Computed values

| formula | space group | case | method | remark | result |
|---|---|---|---|---|---|
| cubic boron nitride | - | vanadium-for-B substitution | DD-RSH-CAM | this method missed its lab check on levels | FWHM at 300 K of the luminescence from electron capture by a centre of charge +1 0.65 eV |
| germanium | - | Tc_{Ge}, spin state with total moment 1 μB for defect charge 0 and 0 μB for defect charge -1 | HISS | such values missed their lab check | structural relaxation energy of the q = 0 state from the atomic positions of the q = -1 state 0.06 eV; Huang–Rhys factor in charge state 0, starting from the geometry of charge state -1 2.7; effective phonon frequency ħΩ for charge state 0 in the 0/-1 configuration coordinate diagram 22 meV; structural relaxation energy of the q = -1 state from the atomic positions of the q = 0 state 0.06 eV; Huang–Rhys factor in charge state -1, starting from the geometry of charge state 0 2.7; effective phonon frequency ħΩ for charge state -1 in the 0/-1 configuration coordinate diagram 23 meV |
| polar Pca2₁ phase of Hf₀.₅Zr₀.₅O₂ with 3.12 cat.% Sc and F on 1.56% of anion sites | - | zero pressure, one Zr₁₆Hf₁₅ScO₆₃F SQS | PBEsol | not checked against measurements | K_VRH 212 GPa; G_VRH 107 GPa |
| ruthenium | #194 | ordered alloy with Hf substituting for 1 of 16 Ru atoms, P-6m2 Ru₁₅Hf cell, zero net charge, [0001] tensile loading, transverse and shear stresses relaxed | PBEsol | - | true tensile stress at 15% strain 36.4 GPa; true tensile stress at 17.5% strain 35.3 GPa |
| α-PbO₂ form of TiO₂ co-doped on the Ti sublattice with 3 V and 1 Li per 16 formula units | - | energetically preferred among sampled configurations, mechanically free, P1 structure | HSE06 on r²SCAN+rVV10 geometries | not checked against measurements; the α-PbO2-type cell's phonons weren't tested | calculated electronic band gap 3.59 eV |
| amorphous 1:3:2 indium-gallium-zinc oxide | - | O atom (bonded to 1 In and 2 Zn; 2.84 Å from the defect) at an O vacancy holding one H (charge +1; as H on metal; the missing O was bonded to 2 In, 1 Ga and 1 Zn; nearest metals In at 2.0 Å, Zn at 2.1 Å, In at 2.4 Å, Ga at 3.0 Å and Ga at 3.3 Å) | r2SCAN | not checked against measurements; a learned potential made the glass; without the cell's charged background, about 0.2 eV higher per unit of positive charge; with the core hole its sign may differ | initial-state ΔBE(O 1s) vs. the O mean in the defect-free film -0.26 eV; defect-induced initial-state shift in the O 1s binding energy of the same atom -0.02 eV |
| clean Cu₂O(111) surface | - | surface Cu atom (bonded to O, and to F of the adsorbate; 1.1 Å below the adsorbate-free surface's top heavy atom; one of 4 alike) beside reacted NF3 (split into NO (with O from the slab, with no bond to the surface) and 3 × F (on Cu)), surface concentration Γ = 0.81 nm⁻² | r²SCAN on r²SCAN+rVV10 geometries | another termination may be more stable; the surface is metastable, as it has a lower form; includes a rearrangement of the slab; other products may be lower; less sure, as electrons probably drifted into a level that the hole pulls down | final-state Bader charge of Cu, including the core-hole charge 1.01 e |
| a-SiO₂ surface, OH coverage 4.1 nm⁻² | - | etch step (*O)SiF3 + HF(g) + NH3(g) → *OH + NH3(g) + SiF4(g) (HF breaking the last Si-O back bond, with NH3 as the proton's relay; once the site has reacted with 2 HF), initial bond lengths at one Si site: Si–F 1.57, 1.57, 1.57 Å, Si–O 1.59 Å, cell area 1.45 nm² | r²SCAN+rVV10 | a structure isn't fully relaxed; one patch of a glass that a learned potential made; one site of one small amorphous model; the saddle covers only a later part of the step; the saddle may be that of another motion; the surface is metastable, as it has a lower form | zero-point energy correction to the transition-state energy, relative to the separated reactants 0.18 eV |
| cubic iron | #229 | fully relaxed (123)[-1-11] shear deformation | PBEsol | - | volumetric strain at a shear strain of 18.7% 1.5 %; volumetric strain at a shear strain of 21% 1.7 %; volumetric strain at a shear strain of 24.5% 2.1 % |
| amorphous 3:1:2 indium-gallium-zinc oxide | - | Zn atom (bonded to 5 O; 3.69 Å from the defect) at an O vacancy holding two H (charge +2; as one H on metal and a hydroxyl; the missing O was bonded to 4 In; nearest metals In at 2.1 Å, In at 2.3 Å, In at 2.3 Å, In at 2.6 Å and Ga at 3.5 Å) | r2SCAN | not checked against measurements; a learned potential made the glass; without the cell's charged background, about 0.2 eV higher per unit of positive charge; with the core hole its sign may differ | initial-state ΔBE(Zn 1s) vs. the Zn mean in the defect-free film -0.01 eV; defect-induced initial-state shift in the Zn 1s binding energy of the same atom 0.14 eV |
| fluorinated monoclinic HfO₂(-111) surface with 18.3 F atoms per nm² | - | one impact of a neutral 75 eV Ar atom, incident along the normal, aimed at a point 0.1 Å from the middle of the widest gap between the top atoms, on a line that passes 1.73 Å from F 1.0 Å above the top and 1.85 Å from F 0.3 Å above the top, slab at 0 K | r²SCAN molecular dynamics | an atom too slow to escape was removed all the same; one trajectory, not a mean | kinetic energy of the remaining atoms at the end of the simulation (517 fs) 9.33 eV; change in potential energy ΔU at the end of the trajectory, t = 517 fs 20.80 eV; final energy loss to the surrounding solid through damping after 517 fs 27.09 eV |
| W on Ga's site with added H near the interface of amorphous Al2O3 on β-Ga2O3(-201) | - | 0.3 Å from interface 1 on the β-Ga₂O₃ side | r2SCAN | one site in one model; one charge is only metastable; includes a wider rearrangement of the stack; its depth differs with its charge; not checked against measurements | ε(0/-2) above the β-Ga₂O₃ valence band maximum 3.57 eV; ε(-2/-3) above the β-Ga₂O₃ valence band maximum 3.66 eV |
| bare α-Al2O3(0001) | - | reaction Al* + 3 HCl(g) + PEt3(g) → Al vacancy holding 3 H + AlCl3(PEt3)(g) at a top Al atom (originally bonded to 3 O), 1.37 nm² cell | rev-vdW-DF2//r²SCAN+rVV10 | not checked against measurements | overall reaction energy per atom removed -2.83 eV |
| zinc-blende ZnSe | F-43m | Mn on Zn's site | r2SCAN | - | unpaired-spin count for q = 0 5; Mn site-projected magnetic moment inside the PAW augmentation sphere, defect charge 0 4.37 Bohr magnetons |
| amorphous In-Ga-Zn oxide (In:Ga:Zn = 2:1:3) | - | O atom (bonded to 1 Ga and 2 Zn; 3.86 Å from the defect) at interstitial H (charge -1; as H on metal; nearest metals Ga at 1.6 Å, In at 1.9 Å, Zn at 2.7 Å, Zn at 3.0 Å and Ga at 3.2 Å) | r2SCAN | not checked against measurements; a learned potential made the glass; usually not the lowest form at this charge; without the cell's charged background, about 0.2 eV higher per unit of positive charge; with the core hole its sign may differ | initial-state ΔBE(O 1s) vs. the O mean in the defect-free film -0.19 eV; defect-induced initial-state shift in the O 1s binding energy of the same atom 0.08 eV |
| reaction Rh(EtCp)(CO)2* + O* → Rh(CO)2* + cyclo[C(CH2CH3)(O)CHCHCHCH]* on Rh(111) | - | - | harmonic transition-state theory on RPBE//rev-vdW-DF2 | a ligand is bound by another atom than usual; the saddle is only one stage's, and another may be higher; DFT didn't follow the whole path | log10 of the backward rate constant in site⁻¹ s⁻¹ at 300 °C and unit coverages -2.1 |
| cubic diamond (carbon) | - | S_{C}, spin state with total moment 0 μB for defect charge +2 and 1 μB for defect charge +1 | DD-r²SCAN | such values missed their lab check | vertical emission energy for recombination of a conduction band electron with the defect in charge state +2 2.61 eV; vertical photoionisation energy for electron release from charge state +1 3.58 eV; vertical emission energy for radiative capture of a hole by the defect in charge state +1 2.00 eV; vertical valence-band-to-defect transition energy, initial charge +2 2.98 eV |
| β-phase Si₃N₄(0001) at coverages of 6.0 NH₂ nm⁻² and 6.0 NH nm⁻² | - | reaction Al-N-H* + Si2Cl6 → Al-N-Si(SiCl3)Cl2* + HCl (next cycle's ligand exchange; following N-H* + AlMe3 → N-AlMe2* + CH4 and then N-AlMe2* + NH3 → N-AlMe(NH2)* + CH4 and then N-AlMe(NH2)* + NH3 → N-Al(NH2)2* + CH4; the grafted Al is bonded to one N and two NH2 of the surface; SiCl3 = trichlorosilyl), 1.50 nm² supercell | r²SCAN+rVV10 | - | Δμz per cell (z outward, surface after the step minus surface before, any gaseous product removed) -0.68 e Å |
| third intermediate in the aqueous cleavage of the Si-N bond of Si(OH)3-NHSiH3 (a cluster model of silicon nitride) by F⁻ | - | 6 further explicit waters, etchant at 1 mol/L, associative path; at this point: adduct | B3LYP-D4/C-PCM | - | Si–N distance to the leaving group 2.110 Å; Si–F distance to the incoming group 1.718 Å; angle between the newly bound group and the leaving group at the reaction center 172 deg |
| gaseous Rh(OOH)Cl2 | - | - | r²SCAN-D4//ωB97X-D3(BJ) | a ground state's spin is unsure | ΔEST (triplet minus singlet) -12.4 kJ/mol |
| aluminum nitride | - | Sc_{Al}–Vac_{N} complex, charge -1, spin 1, about Cs symmetry, nucleus: Al with 4 N at 1.89 to 1.90 Å, 4.84 Å from the atom with the most spin | HSE06 | the isotropic part lacks core polarization | smallest-magnitude principal value of the ²⁷Al hyperfine tensor 7.21 MHz; intermediate-magnitude principal value of the ²⁷Al hyperfine tensor 7.30 MHz; largest-magnitude principal component of A(²⁷Al) 9.37 MHz |
| single GaS sheet placed on a single polar sheet of CuGaP₂Se₆ | - | √3×√3 GaS on the Cu-free side of the 1×1 polar layer, rotated 30°, polar layer strained to match and polarized away from the interface | HSE06 on r²SCAN+rVV10 geometries | not checked against measurements | calculated electronic band gap 1.97 eV |
| clean NiSi(010) slab (Miller indices referred to the Pnma cell with b shortest) | - | C atom (bonded to 3 H and C) of intact adsorbed BuSH, surface concentration Γ = 0.89 nm⁻² | r²SCAN ΔSCF on r²SCAN+rVV10 geometries | not checked against measurements; the thin slab distorts; the surface is metastable, as it has a lower form; at best metastable, as a reacted form is lower; the hole is probably overscreened in this small cell | core-level C 1s binding-energy shift (relative to C bonded to 3 H and C in gaseous BuSH, after adding the adsorbate-free surface's work function) -1.17 eV; final-state (screening) part of the C 1s shift (relative to C bonded to 3 H and C in gaseous BuSH, after adding the adsorbate-free surface's work function) -1.83 eV |
| interstitial Mn in a-SiN:H with 20 at.% H | - | defect charge 0, energetically preferred site of each cell, arithmetic mean over cells | DD-PBE0 on r²SCAN geometries | not checked against measurements; the glass is a bond-switching model; the guest binds to a flaw of the glass in some cells | dissolution energy with respect to a free Mn atom -2.24 eV |
| single Ir impurity on a lattice site in the uppermost plane of the stepped (321) surface of Mo | - | - | r²SCAN+rVV10 on rescaled rev-vdW-DF2 geometries | the same calculation in rev-vdW-DF2 missed its lab check on pure metals | formation energy of substitutional Ir on the Mo site (referenced to the elemental solids) -0.78 eV; segregation energy relative to the equivalent site 4.0 Å below the surface (negative if this site is favored) -1.01 eV |
| m-phase Hf₀.₅Zr₀.₅O₂ (P21/c) containing strontium at 3.12% and tantalum at 6.25% of all cations | - | zero pressure, one Zr₁₅Hf₁₄Ta₂SrO₆₄ SQS | HSE06 | not checked against measurements | tr(ε∞)/3 4.41 |
| amorphous In-Ga-Zn oxide (In:Ga:Zn = 1:4:1) | - | Ga atom (bonded to 4 O; 3.79 Å from the defect) at an O vacancy holding two H (charge +2; as one H on metal and a hydroxyl; the missing O was bonded to 2 Ga and 1 Zn; nearest metals Ga at 1.9 Å, Ga at 2.2 Å, Zn at 2.6 Å, Ga at 3.0 Å and Ga at 3.6 Å) | r2SCAN | such values missed their lab check; a learned potential made the glass | ⁷¹Ga quadrupolar coupling constant C_Q -19.6 MHz; asymmetry ηQ of the quadrupole coupling tensor 0.65 |
| cubic yttrium oxide | - | Zr_{Y}–Vac_{O} complex, charge 0, spin 1/2, on the Y site with 6 O at a mean 2.28 Å, about C1 symmetry, nucleus: O with 4 Y at 2.23 to 2.30 Å, 4.28 Å from the atom with the most spin | r²SCAN on HSE06 geometries | in a test radical the isotropic part was over 25% off the all-electron value | ¹⁷O A_iso -9.22 MHz; uniaxial hyperfine constant b of the oxygen-17 nucleus (A∥ = a + 2b) -2.80 MHz |
| SrZrO₃ (perovskite, 8 f.u. cell, 1 Si in place of Zr) | - | sp. gr. R-3, zero-stress lattice held fixed, one domain at 0 K, pseudocubic a, b, c from shortest to longest | PBEsol | not checked against measurements | effective k value along c over ±1 MV/cm 49.5; ΔPc at 1 MV/cm 4.29 μC/cm²; stored energy density U under an electric field of 1 MV/cm along c 2.13 J/cm³ |
| gallium nitride | - | Fe_{Ga}–Liᵢ complex, charge 0, spin 2, about Cs symmetry, nucleus: N with 1 Li at 1.89 Å, 3 Ga at 1.93 to 1.97 Å and 1 Fe at 2.15 Å, 2.15 Å from the atom with the most spin, mean of 2 alike | r²SCAN on HSE06 geometries | in a test radical the isotropic part was over 25% off the all-electron value | ¹⁴N isotropic hyperfine coupling constant 4.62 MHz; axial part b of the ¹⁴N hyperfine interaction (A∥ = a_iso + 2b) 0.76 MHz |
| adlayer of MeCp on Al-terminated D023-ZrAl3(110) | - | surface cell area 2.45 nm² | optB88-vdW//rev-vdW-DF2 | not checked against measurements; lies above a mixture of thinner and denser layers in rev-vdW-DF2 | ΔEf per adsorbate at 3.3 nm^-2 vs. CH₄(g) and H₂(g), mean 5.52 eV |
| a Si dangling bond (backed by two Si and one O) near the interface of SiO2 on Si(001) (model 3) | - | 0.7 Å into the Si from interface 2, total charge 0, reaction: Si-H + HF → Si-F + H2 | HISS + transition-state theory with a kT/h prefactor | one path at one site in one model; an end point may not be fully relaxed; not checked against measurements | lg(kf/s⁻¹), ZPE-corrected, at 125 °C -3.8; lg(kf/s⁻¹), ZPE-corrected, at 400 °C 3.2 |